DFT results

compound & system & theory & remark & result \\
\hline
amorphous phase of In-Ga-Zn-O with 2:3:1 cation stoichiometry & O atom (neighbours Ga at 1.80 Å (which has 5 O), In at 2.03 Å (6 O), In at 2.11 Å (6 O); 3.92 Å from the defect) at an O vacancy (charge 0; the missing O was bonded to 1 In, 1 Ga and 2 Zn; nearest metals Ga at 1.3 Å, Zn at 1.8 Å, Zn at 1.9 Å, In at 2.4 Å and In at 3.3 Å), 1 eV broadening, energies calibrated against the measured ZnO peak & r2SCAN with a full core hole & not checked against measurements; a learned potential made the glass & peak absorption cross section at the oxygen K edge (1st peak out of 3) 0.60 Mb; O K-edge XANES peak height (absolute cross section, 2nd of 3 peaks) 1.11 Mb; O K-edge NEXAFS cross section at the 3rd of 3 maxima 0.36 Mb \\
a-InGaZnO4 (low density, 5.53 g/cc) & O atom (neighbours Ga at 1.88 Å (which has 4 O), Ga at 1.91 Å (4 O), Zn at 2.06 Å (4 O), Zn at 2.40 Å (4 O); 2.29 Å from the defect) at an O vacancy (charge 0; the missing O was bonded to 1 In, 1 Ga and 1 Zn; nearest metals Zn at 2.2 Å, In at 2.2 Å, Ga at 2.6 Å, Zn at 3.2 Å and Zn at 3.3 Å), 1 eV broadening, energies calibrated against the measured ZnO peak & r2SCAN with half a core hole & not checked against measurements; a learned potential made the glass; it may ionize in a larger cell & peak absorption cross section at the oxygen K edge (1st peak out of 2) 1.64 Mb; O K-edge XANES peak height (absolute cross section, 2nd of 2 peaks) 0.44 Mb \\
amorphous GaZnO_x (Ga/Zn = 1/2) & O atom (neighbours Ga at 1.87 Å (which has 4 O), Zn at 2.00 Å (4 O), Zn at 2.05 Å (4 O), Zn at 2.13 Å (4 O)), sample 7, generated by quenching, no defect introduced, smeared by 1 eV, energy axis anchored to the peak position measured for ZnO & r2SCAN with a full core hole & not checked against measurements; a learned potential made the glass & peak absorption cross section at the oxygen K edge (1st peak out of 3) 1.17 Mb; O K-edge XANES peak height (absolute cross section, 2nd of 3 peaks) 0.85 Mb; O K-edge NEXAFS cross section at the 3rd of 3 maxima 0.47 Mb \\